Calculated properties

1. amorphous InGaZnO_x (In/Ga/Zn molar ratio 3/2/1), O atom (bonded to 1 In, 1 Ga and 1 Zn at 1.94 to 2.03 Å), defect-free, quenched sample 3: r2SCAN with semicore states (remark: such values missed their lab check; a learned potential made the glass) quadrupole coupling C_Q of ¹⁷O 3.75 MHz
2. cyclo[C(O)CCH₂CHCCCH₂CH₂]* + * → cyclo[C(O)CCHCHCCCH₂CH₂]* + H* over Ir(100): rev-vdW-DF2 (remark: not checked against measurements) reaction energy (each species adsorbed separately) -0.11 eV
3. pristine Ru(0001), band of the rock of CH3 bonded to N (the highest in wavenumber of 3 such; one mode per cell) at the reacting site before the step NMe2* → NMe* + CH3* (earlier: NMe2 is adsorbed alone), 1.0 nm² cell: r2SCAN+rVV10 share of the named motion in the band 73 %
4. gas-phase dissociative electron attachment e⁻ + Ga(NHMe)3 → Ga(NHMe)2 + NHMe⁻: CCSD(T)//ωB97X-D3(BJ) (remark: not checked against measurements) thermochemical threshold energy at 0 K 3.16 eV
5. O-doped 2H-MoSe₂ (P63/mmc) with 1% of Se sites substituted (3.2×10²⁰ cm⁻³), bulk layered crystal, periodic array of neutral dopants, at the undoped r2SCAN+rVV10 lattice, no spin-orbit coupling: LAK on r2SCAN+rVV10 geometries (remark: not checked against measurements) energy of the conduction valley at 0.25 of the way from K to H relative to the band edge (undoped host) 0.172 eV, change on doping in the energy of the conduction valley at 0.25 of the way from K to H relative to the band edge -0.039 eV, depth of the valence valley at K below the valence band edge (undoped host) 0.313 eV, change on doping in the depth of the valence valley at K below the valence band edge 0.031 eV
6. gaseous SnCl2(NH2), name: amidodichlorotin: G0W0@ωB97X-D3(BJ)//ωB97X-D3(BJ) (remark: not checked against measurements) binding energy of occupied level 7 (counted from the highest, with levels of like energy grouped) 12.5 eV, binding energy of occupied level 8 (counted from the highest, with levels of like energy grouped) 12.9 eV, binding energy of occupied level 9 (counted from the highest, with levels of like energy grouped) 13.3 eV, binding energy of occupied level 10 (counted from the highest, with levels of like energy grouped) 13.4 eV, binding energy of occupied level 11 (counted from the highest, with levels of like energy grouped) 13.8 eV, binding energy of occupied level 12 (counted from the highest, with levels of like energy grouped) 16.4 eV
7. the reaction Ti(CH3)2Cp2(g) + 2 (CH3)3CNH2(g) → Ti(s) + 2 CpH(g) + 2 CH3C(CH3)NH(g) + 4 CH3(g): ωB97M(2) with measured sublimation enthalpies (remark: the same calculation in ωB97M-V missed its lab check) reaction enthalpy at 298 K 10.97 eV
8. NbSi2 (P6222), W on Nb's site, rich limits set by the pure elements or spontaneous vacancies, ignoring other compounds: r²SCAN (remark: not checked against measurements) solution energy (Nb-rich, W from bulk W) 0.89 eV, solution energy (Si-rich, W from bulk W) -0.72 eV
9. amorphous-phase InGaZnO₄, metal with a share of the trapped electrons at interstitial H (charge -1; with two electrons trapped on metals): r²SCAN (remark: such values missed their lab check; a learned potential made the glass; some sites may ionize in a larger cell; some sites aren't minima in HSE06; most sites include a lasting rearrangement of the glass; most sites are probably less stable than at charge +1) size of the quadrupole coupling C_Q of ⁶⁷Zn (mean over 24 sites where that is Zn) 22.6 MHz, size of the quadrupole coupling C_Q of ⁶⁷Zn (lowest of 24 sites where that is Zn) 12.1 MHz, size of the quadrupole coupling C_Q of ⁶⁷Zn (highest of 24 sites where that is Zn) 47.0 MHz, scatter (1σ) of the size of the quadrupole coupling C_Q of ⁶⁷Zn (over 24 sites where that is Zn) 8.5 MHz, size of the quadrupole coupling C_Q of ⁶⁷Zn (mean over the 20 sites where it's bonded to 3 O) 22.7 MHz
10. ZrO₂ (orthorhombic, Pca21, polar) with 6.25% of the anions replaced by Se, stress-free, Zr32O60Se4 cell, uniform polarization reversal through the tetragonal structure: HSE06 on r2SCAN+rVV10 geometries (remark: the tetragonal structure is no minimum here, so the path may pass by others) calculated band gap (at the transition state) 3.03 eV
11. ordered Ga₀.₅Al₀.₅Sb (No. 115), Sc(Al) defect, an ordered alloy, with the pure elements as reservoirs: rev-vdW-DF2 with HSE06 band edges (remark: not checked against measurements) formation energy with Fermi level in mid gap 0.07 eV, most stable charge with Fermi level in mid gap 0.00 e
12. the reaction Si2H6* → 2 SiH3* on Ru/Si-terminated CsCl-type RuSi(110) precovered with 7.2 Cl per nm², 0.97 nm² cell: rev-vdW-DF2 (remark: the surface itself rearranges; the layer rearranges into a higher form than its reference, and a lower one may exist) Si-Si distance in the transition state (breaking bond) 3.88 Å, magnitude of the transition state's imaginary frequency (rigid slab) 33 cm-1, net Bader charge on the adsorbate in the transition state 0.81 e, zero-point correction to the forward barrier 0.01 eV
13. gas-phase dissociation Ir(NMe2)2⁺ → Ir(NMe2) + NMe2⁺ (rearranged): ωB97M-V//ωB97X-D3(BJ) (remark: not checked against measurements; a ground state's spin is unsure) dissociation energy at 0 K 1.92 eV
14. a single Al adatom at an A step (with a square microfacet) of Re(0001): transition-state theory on RPBE with r2SCAN+rVV10's prefactor (remark: the same calculation in r2SCAN+rVV10 missed its lab check on barriers) rate per path of hopping on the terrace (25 °C) 2.9e+10 s⁻¹, rate per path of hopping on the terrace (100 °C) 7.4e+10 s⁻¹
15. C (Fd-3m), Mo on C's site, charge -1, spin 1/2, about D2d symmetry, nucleus: C with 4 C at 1.52 to 1.55 Å, 3.93 Å from the atom with the most spin, mean of 4 alike: HSE isotropic ¹³C hyperfine coupling a 4.02 MHz, axial ¹³C hyperfine coupling b (A∥ = a + 2b) 0.69 MHz, net spin on the atom (in its Voronoi cell) 0.004 electrons, net s spin on the atom (in its PAW sphere) 0.001 electrons, net p spin on the atom (in its PAW sphere) 0.002 electrons
16. amorphous In-Ga oxide (In:Ga = 2:1), O atom (neighbours Ga at 1.86 Å (which has 4 O), In at 2.06 Å (6 O), In at 2.09 Å (6 O)), defect-free, quenched sample 7, 1 eV broadening, energy scale calibrated to ZnO's measured peak: r2SCAN with a full core hole (remark: such values missed their lab check; a learned potential made the glass) onset of the O K-edge absorption (where the cross-section reaches 0.25 Mb) 531.80 eV, centroid of the O K-edge absorption (over 528 to 548 eV) 538.77 eV, peak energy of the O K-edge absorption (1st of 2 peaks) 533.1 eV, peak energy of the O K-edge absorption (2nd of 2 peaks) 537.9 eV
17. niobium trialuminide (No. 139), vacancy-mediated Zr diffusion, on Al's site, paired with a vacancy of Al: PBEsol on r2SCAN geometries (remark: not checked against measurements) solute-vacancy binding energy (positive if they attract) 0.15 eV
18. vanadium aluminum carbide (No. 194), B bound to the V vacancy, B next to 3 C: PBEsol on rescaled r2SCAN geometries (remark: not checked against measurements) binding energy of interstitial B to the vacancy (positive if they attract, without zero-point energy) 2.19 eV, binding energy of interstitial B to the vacancy (positive if they attract, with zero-point energy from r2SCAN) 2.17 eV
19. trimolybdenum silicide (No. 223), suspended (110)-oriented film, 1.12 nm in thickness,, 13 atomic layers, both faces Si-terminated, 300 K, current along [001], by projection on atomic spheres: r²SCAN share of the ballistic conductance (layer 1 from the top, Si) 1.5 %, share of the ballistic conductance (layer 2 from the top, Mo) 12.8 %, share of the ballistic conductance (layer 3 from the top, Mo) 11.4 %, share of the ballistic conductance (layer 4 from the top, Mo) 8.2 %, share of the ballistic conductance (layer 5 from the top, Si) 0.7 %, share of the ballistic conductance (layer 6 from the top, Mo) 9.6 %
20. Si(111), with one Cl on each top Si atom, surface Si atom (bonded to 3 Si, and to F of the adsorbate; 5.4 Å below the adsorbate-free surface's top heavy atom) beside reacted XeF2 (split into Xe (with no bond to the surface) and 2 × F (on Si)), coverage 0.87 per nm²: PBEsol ΔSCF on r2SCAN+rVV10 geometries (remark: its lab check passed, but had no case like this; other products may be lower) core-level Si 2p3/2 binding energy (from the vacuum level of the adsorbate-free surface, calibrated to one measured line) 106.18 eV, core-level Si 2p3/2 binding-energy shift (relative to the substrate's own line) 1.04 eV
21. bare Ta(110), band of the skeletal bend at CH bonded to two C and Ru (the lower in wavenumber of 2 such; 2 modes per cell) at the reacting site after the step RuCp2 → Ru(C5H5)* + C5H5*, 1.2 nm² cell: r2SCAN+rVV10 (remark: not checked against measurements; the product may have lower forms) infrared intensity (per cell, field normal to the surface) 0.0 km/mol
22. hydroxylated anatase TiO2(001), with 4.7 terminal OH per nm², reaction O-Ti(NMe2)3* + O3 → O-Ti(NMe2)2(NMeCH2-OOOH)* (oxidant's insertion; following O-H* + Ti(NMe2)4 → O-Ti(NMe2)3* + HNMe2; the grafted Ti is bonded to one O of the surface), 1.28 nm² cell: rev-vdW-DF2//r2SCAN+rVV10 (remark: not checked against measurements; an electron probably moves on adsorption; the starting surface has a lower form; the surface has already gained unpaired spins) adsorption energy before reaction (negative if bound) -0.76 eV
23. clean m-ZrO₂(1̄11), surface O atom (bonded to 2 Zr, and to Ti of the adsorbate; 0.1 Å above the adsorbate-free surface's top heavy atom) beside intact adsorbed TiCl4, coverage 0.75 per nm²: PBEsol ΔSCF on r2SCAN+rVV10 geometries (remark: its lab check passed, but had no case like this) core-level O 1s binding energy (from the vacuum level of the adsorbate-free surface, calibrated to one measured line) 536.13 eV, core-level O 1s binding-energy shift (relative to the substrate's own line) 0.79 eV
24. amorphous Ga-Zn oxide (Ga:Zn = 1:5), Ga atom (bonded to 4 O; 3.58 Å from the defect) at interstitial H (charge -1; as a hydroxyl; nearest metals Ga at 2.2 Å, Ga at 2.5 Å, Zn at 2.6 Å, Zn at 2.6 Å and Zn at 2.9 Å): r²SCAN (remark: not checked against measurements; a learned potential made the glass; it may ionize in a larger cell; metals trap two of the electrons, and in HSE06 such forms are almost never as stable as charge +1; without the cell's charged background, about 0.2 eV higher per unit of positive charge; with the core hole its sign may differ) initial-state Ga 1s binding-energy shift (relative to its element's mean in the defect-free film) -0.02 eV, initial-state Ga 1s binding-energy shift (relative to the same atom without the defect) 0.00 eV